Task: estimate the DFT-LDA result for a neutral Te-on-Se antisite (site 2 of 2) in Pt3TeSSe4 [P3] (27-atom cell, from the pure elements) (remark: doubtful: it includes the strain energy of another functional's geometry).
Answer: E_f 0.04 eV

Task: estimate the r2SCAN+rVV10 result for a neutral Ba monovacancy (site 2 of 2) in Ba3 O9 Ti2 Zr1 [Amm2] (30-atom simulation cell, with respect to the elemental phases).
Answer: E_f 10.48 eV